Simulation summary

gas-phase dissociation YCp2H → YCpH + Cp
functional: PBE0-D3(BJ)//ωB97X-D3(BJ)
remark: not checked against measurements
BDE at 0 K: 4.50 eV

gas-phase dissociation TeH(OtBu) → TeH + OtBu
functional: r²SCAN-D4//ωB97X-D3(BJ)
remark: not checked against measurements
BDE at 0 K: 1.92 eV

gas-phase dissociation YCl2(OtBu) → YCl2 + OtBu
functional: r²SCAN-D4//ωB97X-D3(BJ)
remark: not checked against measurements
BDE at 0 K: 4.99 eV

the gas-phase dissociation YCl3(thf) → YCl3 + THF, thf: tetrahydrofuran
functional: r²SCAN-D4//ωB97X-D3(BJ)
remark: not checked against measurements
BDE at 0 K: 1.56 eV

gas-phase dissociation FeCpEt(CO)2 → FeCpEt(CO) + CO
functional: PBE0-D3(BJ)//ωB97X-D3(BJ)
remark: not checked against measurements; a ground state's spin is unsure
BDE at 0 K: 1.42 eV

gas-phase dissociation VCl3(OtBu) → VCl2(OtBu) + Cl
functional: r²SCAN-D4//ωB97X-D3(BJ)
remark: not checked against measurements
BDE at 0 K: 3.54 eV

gas-phase dissociation Se(NHMe)(NEtMe) → Se(NHMe) + NEtMe
functional: CCSD(T)//ωB97X-D3(BJ)
remark: not checked against measurements
BDE at 0 K: 1.95 eV

gas-phase dissociation AlMe2(hmds) → AlMe2 + hmds, hmds: bis(trimethylsilyl)amido
functional: B2GP-PLYP-D3(BJ)//ωB97X-D3(BJ)
remark: not checked against measurements
BDE at 0 K: 4.95 eV

gas-phase dissociation SbMe2(OSiMe3) → SbMe2 + OSiMe3
functional: PBE0-D3(BJ)//ωB97X-D3(BJ)
remark: not checked against measurements
BDE at 0 K: 3.57 eV

gas-phase dissociation IrCp(vtms) → IrCp + SiMe3(vinyl), vtms: vinyltrimethylsilane
functional: r²SCAN-D4//ωB97X-D3(BJ)
remark: not checked against measurements
BDE at 0 K: 3.47 eV

isolated TiCl4(thf) complex splitting into TiCl4 and THF, thf: tetrahydrofuran
functional: r²SCAN-D4//ωB97X-D3(BJ)
remark: not checked against measurements
BDE at 0 K: 0.58 eV

gas-phase dissociation Ta(NtBu)Cl → TaCl + NtBu
functional: CCSD(T)//ωB97X-D3(BJ)
remark: not checked against measurements; includes a large, rough spin-orbit shift; a ground state's spin is unsure
BDE at 0 K: 6.05 eV